DFT results

Formula & Symmetry & System & Functional & Remark & Average high-frequency dielectric constant \\
\hline
InAlN2 & P3m1 & +1.5% uniaxial strain along [0001], other dimensions held & DFT-LDA & doubtful & 6.505 \\